{"formula": "Nb2Ru(001) surface", "sg": "I4/mmm, tetragonal", "case": "4.8 Å thick", "xc": "PBEsol+DMFT", "theoretical band gap [eV]": 0.00}
{"formula": "PtPd3P", "sg": "C2/m, monoclinic", "xc": "PBEsol", "bulk modulus K [GPa]": 207}
{"formula": "RuRhPtAl3", "sg": "Amm2", "xc": "PET-OMAD-S (machine-learned potential)", "lowest Γ-point phonon frequency excluding acoustic modes (imaginary reported as negative) [1/cm]": 112.2}
{"formula": "AcOBr(100) surface", "sg": "P4/nmm, tetragonal", "case": "10.7 Å thick", "xc": "r2SCAN", "ionization energy [eV]": 5.55}